| Crystal | Symmetry | Case | Method | Remark | Result |
|---|---|---|---|---|---|
| TiNbSi4 | F222 | - | PBEsol | - | unit-cell parameter a 4.783 Å; b lattice parameter 8.258 Å; cell parameter along the c axis 8.567 Å; crystallographic density D_x 4.968 g/cc; avg. NN distance r_NN 2.533 Å; minimum atomic pair distance r_min 2.516 Å |
| Zn4S3Se | Pmm2, No. 25 | Bi incorporated on the Se sublattice, 1 out of 4 | mBJ | - | total spin magnetic moment of the cell 1 μ_B; maximum spin magnetic moment on a single atom 0.477 μ_B |
| CsO | Immm | Cl substituting for O, 1 in 16 | RPBE+D3 | doubtful: it includes the strain energy of another functional's geometry | energy of substitution -0.99 eV |
| Pb8SeS3Te4 | I4/mmm, No. 139 | - | r²SCAN | - | enthalpy of formation -0.52 eV per atom |